DFT results

Q: What does r²SCAN give for Sc5MoN6 (C2/m)?
A: The ΔEf is -1.9 eV per atom.

Task: estimate the r2SCAN+rVV10 result for a film of SrAgP(0001) on BaF₂(111).
Answer: interfacial work of separation 0.532 J m-2, shortest interfacial contact distance 2.63 angstrom and interfacial dipole energy 0.558 eV

Q: What does r2SCAN+rVV10 give for R-3m Ca2PI(10-14) on F-43m CdS(110)?
A: The interfacial work of separation is 0.864 J m-2, the shortest interfacial contact distance is 2.62 angstrom and the interfacial dipole energy is -1.65 eV.

Task: estimate the r2SCAN+rVV10 result for a film of cubic SrZrO₃(100) on HfPdSn(100).
Answer: interfacial work of separation 1.57 J m-2, shortest interfacial contact distance 2.07 angstrom and interfacial dipole energy -1.65 eV

Q: What does r2SCAN+rVV10 give for a film of Bi₂O₂Te(101) on Si(111)?
A: The shortest interfacial contact distance is 1.67 angstrom.

Q: What does r2SCAN+rVV10 with HSE06 band edges give for a perovskite CaSnO₃(010)/SrHfO₃(010) junction?
A: The valence band offset ΔEv (positive if lower in SrHfO₃) is -0.357 eV and the conduction band offset ΔEc (positive if lower in SrHfO₃) is -1.89 eV.

Q: What does r2SCAN+rVV10 with HSE06 band edges give for Fm-3m Pt(111) on P3121 GaPO4(0001) (remark: this method failed a lab check: a barrier's change between two metals on one substrate)?
A: The barrier height ΦBn is 2.90 eV and the barrier height ΦBp is 3.82 eV.

Q: What does r2SCAN+rVV10 with HSE06 band edges give for a NdGa₂(0001) contact on BaMg₂Sb₂(0001) (remark: this method failed a lab check: a barrier's change between two metals on one substrate; 4f levels left out)?
A: The barrier height ΦBn is 0.197 eV and the barrier height ΦBp is 0.969 eV.